Computed values

Mo5Lu [P4/mmm], uniaxially strained by -1% along [100] by DFT (PBEsol) -> min. optical phonon freq. at Γ (imag. as negative) 73.81 cm⁻¹
Zn2Si2P3Sb [C2] by r2SCAN meta-GGA -> min. optical phonon freq. at Γ (imag. as negative) 91.00 cm⁻¹
Tl2CuAgS4 [I-42m], (001) biaxial strain, ε = +3.6% by SG4 -> min. optical phonon freq. at Γ (imag. as negative) 41.77 cm⁻¹
Ir6Y2B [Fm-3m] by DFT (PBEsol) -> min. optical phonon freq. at Γ (imag. as negative) 101.9 cm⁻¹, electron-phonon mass enhancement parameter λ 0.225, electron mean free path at 300 K 14.78 nm
VCa2N3 [C2/c] by HSE06 hybrid DFT -> min. optical phonon freq. at Γ (imag. as negative) -289.3 cm⁻¹
Ti3N [Cmmm] by HSEsol -> min. optical phonon freq. at Γ (imag. as negative) 173.2 cm⁻¹
PtW3Hf2 [R-3m] by HSE06 hybrid DFT -> min. optical phonon freq. at Γ (imag. as negative) 86.76 cm⁻¹
InGa5P3Sb3 [P3m1], -1% biaxial strain in the (11-20) plane by DFT (PBEsol) -> min. optical phonon freq. at Γ (imag. as negative) 23.36 cm⁻¹
Sn3Ge5 [Pmm2] by SevenNet-l3i5 (machine-learned potential) -> min. optical phonon freq. at Γ (imag. as negative) 44.39 cm⁻¹
PtTiS2Se2 [P-3m1], at 3 gigapascals by rVV10 -> min. optical phonon freq. at Γ (imag. as negative) 44.42 cm⁻¹
SnCs2Cl2I2 [I4/mmm] by HSE06 hybrid DFT -> min. optical phonon freq. at Γ (imag. as negative) -78.54 cm⁻¹
SrLiAs [P-6m2] by optB88-vdW -> min. optical phonon freq. at Γ (imag. as negative) 95.68 cm⁻¹
ZrNb2Mo3 [P4/mmm] by DFT (PBEsol) -> min. optical phonon freq. at Γ (imag. as negative) 67.14 cm⁻¹, basal-plane resistivity due to electron-phonon scattering at 300 K 9.155 μΩ-cm, c-axis resistivity due to electron-phonon scattering at 300 K 12.74 μΩ-cm, electron-phonon mass enhancement parameter λ 0.514, electron mean free path at 300 K 6.917 nm
In2Au3Ni [P-3m1] by r2SCAN meta-GGA -> min. optical phonon freq. at Γ (imag. as negative) -31.57 cm⁻¹
ZrHfC [P3m1] by GAM -> min. optical phonon freq. at Γ (imag. as negative) 147.8 cm⁻¹
Ba2CuZn [R3m] by HSE06+D3(BJ) -> min. optical phonon freq. at Γ (imag. as negative) 39.73 cm⁻¹